BaPdTe (F-43m) by QSGW => computed E_g (direct) 1.614 eV